{"formula": "hafnium zirconium nitride HfZr₄N₄", "sg": "I4/m", "xc": "r2SCAN+rVV10", "total magnetic moment per atom [μ_B/atom]": 0.0}
{"formula": "Th2SnN2", "sg": "I4/mmm", "xc": "r2SCAN meta-GGA", "total magnetic moment per atom [μ_B/atom]": 0.0}
{"formula": "cesium copper niobium telluride CsCu₂NbTe₄", "sg": "Pna2₁", "xc": "r2SCAN+rVV10", "total magnetic moment per atom [μ_B/atom]": 0.0}
{"formula": "As₃KSi₃", "sg": "Pbam", "xc": "r2SCAN meta-GGA", "total magnetic moment per atom [μ_B/atom]": 0.0}
{"formula": "Mg₂STe", "sg": "I4̄2d", "xc": "r2SCAN+rVV10", "total magnetic moment per atom [μ_B/atom]": 0.0}
{"formula": "magnesium aluminum boride MgAl₂B₂₈", "sg": "P1", "xc": "HSE06 hybrid DFT", "total magnetic moment per atom [μ_B/atom]": 0.0}
{"formula": "GeMgO₆Te", "sg": "P312", "xc": "HSE06 hybrid DFT", "total magnetic moment per atom [μ_B/atom]": 0.0}
{"formula": "Ga₂GeN₄Zn", "sg": "I4̄2m", "xc": "r2SCANh", "total magnetic moment per atom [μ_B/atom]": 0.0}
{"formula": "indium tin telluride InSnTe", "sg": "R3̄m", "xc": "r2SCAN meta-GGA", "total magnetic moment per atom [μ_B/atom]": 0.0}
{"formula": "Ag₂HgSe₂SnTe₂", "sg": "C2", "xc": "r2SCAN+rVV10", "total magnetic moment per atom [μ_B/atom]": 0.0}
{"formula": "TlBF4", "sg": "Pnma", "xc": "r2SCAN+rVV10", "total magnetic moment per atom [μ_B/atom]": 0.0}
{"formula": "bismuth aluminum oxide Bi₃Al₅O₁₂", "sg": "Ia3̄d", "xc": "PBE0", "total magnetic moment per atom [μ_B/atom]": 0.0}
{"formula": "CaHfSb2", "sg": "R-3m", "xc": "DFT (PBEsol)", "total magnetic moment per atom [μ_B/atom]": 0.0}
{"formula": "Ruddlesden-Popper Cr₂O₇Sr₃", "xc": "r2SCAN+U", "remark": "the magnetic order is undecided", "total magnetic moment per atom [μ_B/atom]": 0.0}
{"formula": "zinc gallium sulfide ZnGa₂S₄", "sg": "P4̄2m", "xc": "HSE06 hybrid DFT", "total magnetic moment per atom [μ_B/atom]": 0.0}
{"formula": "copper gold germanide Cu₉Au₂Ge", "sg": "P4/mmm", "xc": "r2SCAN meta-GGA", "total magnetic moment per atom [μ_B/atom]": 0.0}